Computed values

Within r2SCAN on r2SCAN+rVV10 geometries, a Cl atom (bonded to Nb; Cl-Nb 2.32 Å; one of 3 alike) of intact adsorbed NbCl5 on am-HfO2 with a surface OH concentration of 6.7 per nm² (adsorbed at an areal density of 0.84/nm²) (remark: one small patch, and a learned potential made the glass; a bond of the surface opens) is found to have a ground-state q_Bader(Cl) of -0.52 e, a final-state Bader charge of Cl, including the core-hole charge of 0.10 e, an extra electrons in the adsorbate's Bader volumes with the core hole relative to the ground state (overestimate of charge transfer) of 0.22 and a range of initial-state Cl 2p3/2 core-level shifts among like atoms (max − min) of 0.22 eV.